DFT results

Formula & Symmetry & Case & Method & Remark & Highest Γ-point phonon frequency [cm⁻¹] \\
\hline
intermetallic Ag$_2$CoAl & P4/mmm, #123 & at 6 GPa & PET-OMAD-S (machine-learned potential) & without LO-TO splitting & 302 \\